With GGA-PBEsol, we obtain for Ba3Al2Zn [P4/mmm, no. 123] a bulk modulus of 26 GPa.
With r²SCAN, we obtain for Al2Ga2SnSb2Te [C2, no. 5] a hole conductivity effective mass (directional harmonic mean) of 0.196 mₑ, a highest Γ-point phonon frequency of the simulation cell of 327.0 cm⁻¹ and a Ga4SnSb2Te–Al4SnSb2Te mixing energy (I-42m endmembers as reference) of 0.974 meV per atom.
With r2SCAN+SOC, we obtain for Co3PtN [Pm-3m, no. 221] an electronic density of states near the Fermi level (within about 0.2 eV) of 0.818 states/eV per atom, a largest local spin magnetic moment μ_spin of 1.756 Bohr magnetons and a largest orbital moment magnitude on any atom of 0.096 Bohr magnetons.
Calculations on Ni4Mg2In5Sn [P-42m, no. 111] with GGA-PBEsol yield an electronic density of states near the Fermi level (within about 0.4 eV) of 0.489 states/eV per atom, a highest Γ-point phonon frequency of the simulation cell of 243.5 cm⁻¹ and a Ni4Mg3In5–Ni4In5Sn3 mixing energy (P-43m endmembers as reference) of -3.957 meV per atom.
Calculations on Ba2Mg [I4/mmm, no. 139] (in the unit cell of Ba2Al) with r²SCAN yield a lowest ω_opt(Γ) (< 0 if imaginary) of 61.67 cm⁻¹.
Calculations on B4P2AsSb [P3m1, no. 156] with PET-OMat-S (machine-learned potential) yield a bulk modulus of 131 GPa.
Calculations on WMoRuPt [Pmmm, no. 47] with OFR2 yield an enthalpy of formation of -0.18 eV/atom.
Calculations on Na2PtBr6 [R-3] with r2SCAN+D3(BJ) yield an effective mass of electrons of 1.64 mₑ.